{"compound": "clean GaN(0001)-2×2 with Ga adatoms", "system": "band of the antisymmetric stretch of H bonded to two Ga (mixed with the symmetric stretch of H bonded to two Ga; one mode per cell) at the reacting site after the step H2O(g) → OH* + H* (at an adatom and the nearest rest atom (bare Ga and bare Ga)), slab model with a cell area of 1.0 nm²", "method": "DFT-PBEsol", "remark": "not checked against measurements; the product may have lower forms", "infrared intensity (per cell, field normal to the surface) [km/mol]": 9.8}